First-principles data

## Sn(CH3)4 + HI → Sn(CH3)3I + CH4 (gas-phase protonolysis)
transition-state theory with Eckart tunneling on PW6B95-D3(BJ)//ωB97X-D3(BJ) results
remark: the same calculation in ωB97M-V missed its lab check on rates
log10 k_HPL at 100 °C (k in cm³/molecule/s): -23.2
log10 k_HPL at 200 °C (k in cm³/molecule/s): -21.0
log10 k_HPL at 300 °C (k in cm³/molecule/s): -19.6
log10 k_HPL at 400 °C (k in cm³/molecule/s): -18.5

## the gas-phase ligand exchange MoO2F2 + SiCl4 → MoO2ClF + SiCl3F
transition-state theory with Eckart tunneling on PW6B95-D3(BJ)//ωB97X-D3(BJ) results
remark: not checked against measurements
log10 k_HPL at 100 °C (k in cm³/molecule/s): -23.2
log10 k_HPL at 200 °C (k in cm³/molecule/s): -21.4
log10 k_HPL at 300 °C (k in cm³/molecule/s): -20.2
log10 k_HPL at 400 °C (k in cm³/molecule/s): -19.4